Q: What does r2SCAN meta-GGA give for the (100) surface of Gd3HgC in Pm-3m (remark: on the Gd2C side of (100), N next to Gd, H to C and Gd)?
A: The NH3 dissociation barrier relative to the adsorbed molecule at the r2SCAN level is 0.57 eV and the r2SCAN transition-state energy for NH3 dissociation is -0.113 eV.

Q: What does r2SCAN meta-GGA give for tetragonal AlBi2In(102) surface in I-42d (remark: on (102), N next to Al, H to Bi)?
A: The NH3 dissociation barrier relative to the adsorbed molecule at the r2SCAN level is 1.60 eV, the r2SCAN activation energy for NH3 dissociation from the gas phase is 0.32 eV, the E_ads(dissociated NH3, adjacent fragments, r2SCAN) is -0.28 eV and the r2SCAN transition-state energy for NH3 dissociation is 0.317 eV.

Task: estimate the r2SCAN meta-GGA result for tetragonal In3Zr(114) surface in I4/mmm (remark: on (114), next to Zr).
Answer: NH3 dissociation barrier relative to the adsorbed molecule at the r2SCAN level 1.25 eV, r2SCAN activation energy for NH3 dissociation from the gas phase 0.07 eV and r2SCAN transition-state energy for NH3 dissociation 0.065 eV

Task: estimate the r2SCAN meta-GGA result for orthorhombic As3BaSr(100) surface in Pnna (remark: on the first side of (100), N next to Sr, H to As and Sr).
Answer: NH3 dissociation barrier relative to the adsorbed molecule at the r2SCAN level 1.13 eV, r2SCAN activation energy for NH3 dissociation from the gas phase 0.51 eV and r2SCAN transition-state energy for NH3 dissociation 0.509 eV

Q: What does r2SCAN meta-GGA give for cubic SbSc3Te3(100) surface in I4_132 (remark: on (100), N next to Sc, H to Te)?
A: The NH3 dissociation barrier relative to the adsorbed molecule at the r2SCAN level is 1.72 eV, the r2SCAN activation energy for NH3 dissociation from the gas phase is 0.53 eV, the E_ads(dissociated NH3, adjacent fragments, r2SCAN) is 0.46 eV and the r2SCAN transition-state energy for NH3 dissociation is 0.531 eV.

Q: What does r2SCAN meta-GGA give for cubic La3Sn(100) surface in Pm-3m (remark: on the LaSn side of (100), N next to La, H to La and Sn)?
A: The NH3 dissociation barrier relative to the adsorbed molecule at the r2SCAN level is 0.90 eV, the r2SCAN activation energy for NH3 dissociation from the gas phase is 0.12 eV and the r2SCAN transition-state energy for NH3 dissociation is 0.124 eV.

Q: What does r2SCAN meta-GGA give for orthorhombic DyGa(010) surface in Cmcm (remark: on (010), N next to Dy, H to Dy and Ga)?
A: The NH3 dissociation barrier relative to the adsorbed molecule at the r2SCAN level is 0.82 eV, the E_ads(dissociated NH3, adjacent fragments, r2SCAN) is -1.38 eV and the r2SCAN transition-state energy for NH3 dissociation is -0.129 eV.

Task: estimate the r2SCAN meta-GGA result for the (210) surface of SrGaAs in Pnma (remark: on (210), N next to Ga and Sr, H to As and Sr).
Answer: NH3 dissociation barrier relative to the adsorbed molecule at the r2SCAN level 1.13 eV, r2SCAN activation energy for NH3 dissociation from the gas phase 0.32 eV and r2SCAN transition-state energy for NH3 dissociation 0.325 eV

Q: What does r2SCAN meta-GGA give for monoclinic Sc5Te8(11-1) surface in C2/m (remark: on (11−1), N next to Sc, H to Sc and Te)?
A: The NH3 dissociation barrier relative to the adsorbed molecule at the r2SCAN level is 2.12 eV, the r2SCAN activation energy for NH3 dissociation from the gas phase is 0.93 eV, the E_ads(dissociated NH3, adjacent fragments, r2SCAN) is 0.87 eV and the r2SCAN transition-state energy for NH3 dissociation is 0.928 eV.

Q: What does r2SCAN meta-GGA give for orthorhombic CoScSi(101) surface in Pnma (remark: on (101), N next to Sc, H to Co and Sc)?
A: The NH3 dissociation barrier relative to the adsorbed molecule at the r2SCAN level is 0.62 eV and the r2SCAN transition-state energy for NH3 dissociation is -0.486 eV.

Task: estimate the r2SCAN meta-GGA result for hexagonal Nb3Se6V(0001) surface in P6_322 (remark: on (0001), N next to V, H to Se).
Answer: NH3 dissociation barrier relative to the adsorbed molecule at the r2SCAN level 1.38 eV, E_ads(dissociated NH3, adjacent fragments, r2SCAN) -0.42 eV and r2SCAN transition-state energy for NH3 dissociation -0.091 eV

Q: What does r2SCAN meta-GGA give for cubic C4Hf3Zr(100) surface in Pm-3m (remark: on the HfC side of (100), N next to Hf, H to C and Hf)?
A: The NH3 dissociation barrier relative to the adsorbed molecule at the r2SCAN level is 0.87 eV, the r2SCAN activation energy for NH3 dissociation from the gas phase is 0.00 eV and the r2SCAN transition-state energy for NH3 dissociation is 0.001 eV.

Q: What does r2SCAN meta-GGA give for the (100) surface of CoSnAs in P21/c (remark: on (100), N next to Sn, H to Co)?
A: The NH3 dissociation barrier relative to the adsorbed molecule at the r2SCAN level is 1.28 eV, the r2SCAN activation energy for NH3 dissociation from the gas phase is 0.83 eV, the E_ads(dissociated NH3, adjacent fragments, r2SCAN) is 0.10 eV and the r2SCAN transition-state energy for NH3 dissociation is 0.832 eV.

Task: estimate the r2SCAN meta-GGA result for monoclinic Au7Ge4La3(100) surface in C2/m (remark: on (100), N next to La, H to Ge and La).
Answer: NH3 dissociation barrier relative to the adsorbed molecule at the r2SCAN level 0.91 eV, E_ads(dissociated NH3, adjacent fragments, r2SCAN) -0.93 eV and r2SCAN transition-state energy for NH3 dissociation -0.026 eV

Q: What does r2SCAN meta-GGA give for tetragonal Ba9HIn4(100) surface in I4/m (remark: on the Ba2In side of (100), N next to Ba, H to Ba and In)?
A: The NH3 dissociation barrier relative to the adsorbed molecule at the r2SCAN level is 0.84 eV, the r2SCAN activation energy for NH3 dissociation from the gas phase is 0.14 eV, the E_ads(dissociated NH3, adjacent fragments, r2SCAN) is -1.33 eV and the r2SCAN transition-state energy for NH3 dissociation is 0.135 eV.

Q: What does r2SCAN meta-GGA give for the (130) surface of Ti4ZnN2 in Cmcm (remark: on (130), next to Ti)?
A: The NH3 dissociation barrier relative to the adsorbed molecule at the r2SCAN level is 0.57 eV and the r2SCAN transition-state energy for NH3 dissociation is -0.562 eV.

Task: estimate the r2SCAN meta-GGA result for half-Heusler CuMgSn(111) surface (remark: on the Mg side of (111), N next to Mg, H to Cu).
Answer: NH3 dissociation barrier relative to the adsorbed molecule at the r2SCAN level 1.16 eV, r2SCAN activation energy for NH3 dissociation from the gas phase 0.16 eV and r2SCAN transition-state energy for NH3 dissociation 0.156 eV

Task: estimate the r2SCAN meta-GGA result for δ′-dititanium nitride(100) surface (remark: on (100), next to Ti).
Answer: NH3 dissociation barrier relative to the adsorbed molecule at the r2SCAN level 0.51 eV, E_ads(dissociated NH3, adjacent fragments, r2SCAN) -2.69 eV and r2SCAN transition-state energy for NH3 dissociation -0.435 eV

Q: What does r2SCAN meta-GGA give for the (001) surface of Y4ZrN5 in I4/m (remark: on (001), N next to Y, H to N and Y)?
A: The NH3 dissociation barrier relative to the adsorbed molecule at the r2SCAN level is 0.45 eV and the r2SCAN transition-state energy for NH3 dissociation is -0.227 eV.

Task: estimate the r2SCAN meta-GGA result for orthorhombic BaIn(010) surface in Cmcm (remark: on (010), N next to Ba, H to Ba and In).
Answer: NH3 dissociation barrier relative to the adsorbed molecule at the r2SCAN level 0.91 eV, r2SCAN activation energy for NH3 dissociation from the gas phase 0.30 eV, E_ads(dissociated NH3, adjacent fragments, r2SCAN) -1.00 eV and r2SCAN transition-state energy for NH3 dissociation 0.305 eV

Q: What does r2SCAN meta-GGA give for orthorhombic B2Cu5Zr(103) surface in Immm (remark: on (103), N next to Zr, H to B and Zr)?
A: The NH3 dissociation barrier relative to the adsorbed molecule at the r2SCAN level is 1.11 eV and the r2SCAN transition-state energy for NH3 dissociation is -0.152 eV.

Task: estimate the r2SCAN meta-GGA result for orthorhombic CaCo2Ga3(100) surface in Cmcm (remark: on the CaGa side of (100), N next to Ca, H to Ca and Ga).
Answer: NH3 dissociation barrier relative to the adsorbed molecule at the r2SCAN level 0.66 eV and r2SCAN transition-state energy for NH3 dissociation -0.177 eV

Task: estimate the r2SCAN meta-GGA result for cubic NbRe2Ti(110) surface in Fm-3m (remark: on (110), N next to Re and Ti, H to Nb and Ti).
Answer: NH3 dissociation barrier relative to the adsorbed molecule at the r2SCAN level 0.45 eV and r2SCAN transition-state energy for NH3 dissociation -0.557 eV

Task: estimate the r2SCAN meta-GGA result for the (10-10) surface of Ta4AlC3 in P63/mmc (remark: on (10−10), next to Ta).
Answer: NH3 dissociation barrier relative to the adsorbed molecule at the r2SCAN level 1.04 eV and r2SCAN transition-state energy for NH3 dissociation -0.076 eV

Task: estimate the r2SCAN meta-GGA result for the (111) surface of beta-MoB in Cmcm (remark: on (111), N next to Mo, H to B and Mo).
Answer: NH3 dissociation barrier relative to the adsorbed molecule at the r2SCAN level 1.51 eV, r2SCAN activation energy for NH3 dissociation from the gas phase 0.40 eV, E_ads(dissociated NH3, adjacent fragments, r2SCAN) -0.89 eV and r2SCAN transition-state energy for NH3 dissociation 0.396 eV

Q: What does r2SCAN meta-GGA give for orthorhombic CaGeMg(101) surface in Pnma (remark: on (101), N next to Ca, H to Ca and Ge)?
A: The NH3 dissociation barrier relative to the adsorbed molecule at the r2SCAN level is 0.73 eV and the r2SCAN transition-state energy for NH3 dissociation is -0.165 eV.

Task: estimate the r2SCAN meta-GGA result for tetragonal Ge2Sc3(211) surface in P4/mbm (remark: on (211), N next to Sc, H to Ge and Sc).
Answer: NH3 dissociation barrier relative to the adsorbed molecule at the r2SCAN level 0.62 eV and r2SCAN transition-state energy for NH3 dissociation -0.819 eV

Task: estimate the r2SCAN meta-GGA result for orthorhombic AgCaLi2(101) surface in Pnna (remark: on (101), N next to Ca and Li, H to Ag and Ca).
Answer: NH3 dissociation barrier relative to the adsorbed molecule at the r2SCAN level 1.04 eV, r2SCAN activation energy for NH3 dissociation from the gas phase 0.20 eV and r2SCAN transition-state energy for NH3 dissociation 0.204 eV

Task: estimate the r2SCAN meta-GGA result for the (001) facet of tetragonal tantalum monophosphide (TaP) in I4_1md (remark: on the Ta side of (001), nearest to Ta).
Answer: NH3 dissociation barrier relative to the adsorbed molecule at the r2SCAN level 0.46 eV, r2SCAN transition-state energy for NH3 dissociation -1.02 eV and E_ads(dissociated NH3, adjacent fragments, r2SCAN) -3.08 eV

Q: What does r2SCAN meta-GGA give for the (10-10) surface of Sc2Co12P7 in P-6 (remark: on the CoP side of (10−10), N next to Co and Sc, H to Co)?
A: The NH3 dissociation barrier relative to the adsorbed molecule at the r2SCAN level is 0.69 eV, the r2SCAN transition-state energy for NH3 dissociation is -0.441 eV and the E_ads(dissociated NH3, adjacent fragments, r2SCAN) is -1.22 eV.

Q: What does r2SCAN meta-GGA give for monoclinic CN2Ti6(001) surface in C2/m (remark: on (001), next to Ti)?
A: The NH3 dissociation barrier relative to the adsorbed molecule at the r2SCAN level is 0.31 eV, the r2SCAN transition-state energy for NH3 dissociation is -0.878 eV and the E_ads(dissociated NH3, adjacent fragments, r2SCAN) is -3.55 eV.

Task: estimate the r2SCAN meta-GGA result for monoclinic Sc3SiTe2(131) surface in C2/m (remark: on (131), N next to Sc, H to Sc and Si).
Answer: NH3 dissociation barrier relative to the adsorbed molecule at the r2SCAN level 1.11 eV, E_ads(dissociated NH3, adjacent fragments, r2SCAN) -0.61 eV and r2SCAN transition-state energy for NH3 dissociation -0.013 eV